HISS gives RbK2TiCl6 [R-3] (remark: doubtful: it includes the strain energy of another functional's geometry) an alloy formation enthalpy from the R3̄ parent compounds K₃TiCl₆ and Rb₃TiCl₆ of 5.986 meV atom⁻¹.